Bi2TeSe (P3m1), uniaxial strain ε = -4.5% along [1-100]; PBE+D3(BJ); avg. transverse strain εT: 1.682 %
ZrSiO4 (Cmmm); HSE06; calculated bandgap: 3.09 eV [observed: ZrSiO4 (phase not stated): band gap 6.5 eV (approximate)]